Simulation summary

Ba2HO6Pu [P1]
functional: DFT (r2SCAN)
unsigned on-site spin magnetic moment (Pu, w/ SOC): 1.00 μ_B
total spin magnetic moment with spin-orbit coupling: 0.97 μB per formula unit